Calculated properties

formula	system	theory	remark	thermodynamic threshold energy at 0 K [eV]
the gas-phase dissociative electron attachment e⁻ + InMe2(SiH3) → InMe2 + SiH3⁻	-	r2SCAN-D4//ωB97X-D3(BJ)	not checked against measurements	1.19
gas-phase DEA pathway of Mn(OH)(CO)3 with Mn(CO)3⁻ as the ionic fragment and OH as the neutral fragment	-	PBE0-D3(BJ)//ωB97X-D3(BJ)	not checked against measurements; the double hybrid and the other functionals disagree; a ground state's spin is unsure	2.54
the gas-phase dissociative ionization e⁻ + n-C4H10 → CH3CHCH2CH3 + H⁺ + 2 e⁻	parent molecule: butane	ωB97M-V//ωB97X-D3(BJ)	-	17.59
the gas-phase dissociative ionization e⁻ + IMe → C5H7N2⁺ (SMILES [CH2]n1[c-][n+](C)cc1) + H + 2 e⁻	parent molecule: 1,3-dimethylimidazol-2-ylidene	r2SCAN-D4//ωB97X-D3(BJ)	-	10.81
the gas-phase dissociative electron attachment e⁻ + AlOCl → AlCl⁻ + O	-	B2GP-PLYP-D3(BJ)//ωB97X-D3(BJ)	not checked against measurements	4.28
electron-impact cracking of YOF gas to YO⁺ + F + 2e⁻	-	PBE0-D3(BJ)//ωB97X-D3(BJ)	not checked against measurements	11.91
the gas-phase ion-pair formation e⁻ + SiClI3 → SiI3⁺ + Cl⁻ + e⁻	-	CCSD(T)//ωB97X-D3(BJ)	not checked against measurements	7.94
electron-induced dipolar dissociation (DD) of an isolated Ni(C$_2$H$_4$) molecule into [C$_2$H$_4$]⁺ and Ni⁻	-	B2GP-PLYP-D3(BJ)//ωB97X-D3(BJ)	not checked against measurements	11.26
gas-phase dissociative electron attachment e⁻ + WOCl4(SMe2) → WCl4(SMe2) + O⁻	-	PBE0-D3(BJ)//ωB97X-D3(BJ)	not checked against measurements	4.15
dissociative attachment process e + InCl$_2$(NSi$_2$H$_6$) → Cl + InCl(NSi$_2$H$_6$)⁻ in the gas phase	-	r2SCAN-D4//ωB97X-D3(BJ)	not checked against measurements	0.53
ion-pair production in the gas phase (e + CF$_3$CN → N⁺ + CF$_3$C⁻ + e)	parent molecule: trifluoroacetonitrile	r2SCAN-D4//ωB97X-D3(BJ)	not checked against measurements	21.11
electron-impact cracking of ZnClI gas to ZnCl⁺ + I + 2e⁻	-	B2GP-PLYP-D3(BJ)//ωB97X-D3(BJ)	not checked against measurements	12.14
gas-phase dissociative electron attachment e⁻ + SnMe(vinyl) → Sn(vinyl)⁻ + CH3	-	B2GP-PLYP-D3(BJ)//ωB97X-D3(BJ)	not checked against measurements	1.35
the gas-phase dissociative electron attachment e⁻ + ZnCl(OPh) → Zn(OPh) + Cl⁻	-	B2GP-PLYP-D3(BJ)//ωB97X-D3(BJ)	not checked against measurements	0.86
the gas-phase dissociative electron attachment e⁻ + SbEt2 → SbEt⁻ + C2H5	-	PBE0-D3(BJ)//ωB97X-D3(BJ)	not checked against measurements	1.06
gas-phase DEA channel CF$_2$ClCF$_2$Cl + e⁻ → CF$_2$ClCFCl⁻ (as loosely bound fragments) + F	parent molecule: 1,2-dichlorotetrafluoroethane	PBE0-D3(BJ)//ωB97X-D3(BJ)	not checked against measurements	2.37
the gas-phase ion-pair formation e⁻ + GeMe(OMe)3 → GeMe(OMe)2⁺ + OCH3⁻ + e⁻	-	r2SCAN-D4//ωB97X-D3(BJ)	not checked against measurements	8.93
gas-phase ion-pair formation e⁻ + Nb(NtBu)Cl → Nb(NtBu)⁺ + Cl⁻ + e⁻	-	ωB97M-V//ωB97X-D3(BJ)	not checked against measurements	7.47
the gas-phase dissociative ionization e⁻ + GeH2(NH2) → GeH2 + NH2⁺ + 2 e⁻	-	B2GP-PLYP-D3(BJ)//ωB97X-D3(BJ)	not checked against measurements	13.65
gas-phase dissociative ionization e⁻ + VO(OiPr) → VO + OiPr⁺ (rearranged) + 2 e⁻	-	ωB97M-V//ωB97X-D3(BJ)	not checked against measurements	9.65
the gas-phase dissociative electron attachment e⁻ + RhOBr → RhO + Br⁻	-	r2SCAN-D4//ωB97X-D3(BJ)	not checked against measurements	-0.30
gas-phase dissociative ionization e⁻ + InCl3(OMe2) → InCl2(OMe2)⁺ + Cl + 2 e⁻	-	ωB97M-V//ωB97X-D3(BJ)	not checked against measurements	10.90
gas-phase ion-pair formation e⁻ + Nb(vinyl)F4 → Nb(vinyl)F3⁺ (rearranged) + F⁻ + e⁻	-	ωB97M-V//ωB97X-D3(BJ)	not checked against measurements	9.38
gas-phase electron-impact dissociative ionization HN$_3$ + e⁻ → NH⁺ + N$_2$ + 2e⁻	parent molecule: hydrazoic acid	PBE0-D3(BJ)//ωB97X-D3(BJ)	a ground state's spin is unsure	14.70